r²SCAN+U predicts that a random substitutional alloy of YTiₓV₁₋ₓO₃ (x = 0.5) in Pnma has a formation energy of -3.45 eV per atom.